Computed values

Crystal & System & Functional & Remark & Activation barrier relative to the adsorbed state [eV] & Energy of the TS referenced to the separated reactants [eV] & Reverse activation barrier, E$_{a}$,rev [eV] & Overall activation barrier (maximum energy increase from any state to a subsequent one) [eV] \\
\hline
unpassivated Si(111)-2×2 with adatoms and rest atoms & etch step CF4(g) → CF3 (on 1 Si) + F (on 1 Si), with the surface's Si-Si parted (CF4 breaking its C-F bond), periodic surface cell, 1.54 nm² in area & rev-vdW-DF2//r2SCAN+rVV10 & not checked against measurements; a spin crossing wasn't calculated & 1.51 & 1.32 & 3.31 & 1.51 \\